Computed values

Task: estimate the r2SCAN+rVV10 result for a neutral Se-on-S antisite in In3Se2S (C2/m) (36-atom cell, from the pure elements) (remark: doubtful: it includes the strain energy of another functional's geometry).
Answer: E_form 0.21 eV

Q: What does SevenNet-l3i5 (machine-learned potential) give for rhombohedral SrCa2Ni9 (R-3m)?
A: The ΔHf is -0.14 eV per atom.

Q: What does AM05 give for a (010)-oriented orthorhombic WMo surface (Amm2) (6.7 Å thick film)?
A: The work function φ is 4.53 eV.

Q: What does HSE06 hybrid DFT give for a Si-on-Al substitution (Si_Al) (13-fold site) in monoclinic Rh2CuAl8 (C2/m) (1/24 substitution)?
A: The electronic DOS in a window of about ±0.4 eV centered on the Fermi energy is 0.216 states/eV per atom.